| Crystal | Space group | Functional | E_form [eV atom⁻¹] |
|---|---|---|---|
| CsRbZrBr₃I₃ | C2, No. 5 | PET-OMAD-S (machine-learned potential) | -1.6 |